DFT results

According to anisotropic Eliashberg theory in PBEsol, TiLiSiAs (P4/nmm) has a superconducting critical temperature T_c (anisotropic Migdal–Eliashberg) of 0.0 K.
According to anisotropic Eliashberg theory in PBEsol, InP3 (R-3m) has a superconducting critical temperature T_c (anisotropic Migdal–Eliashberg) of 0.0 K.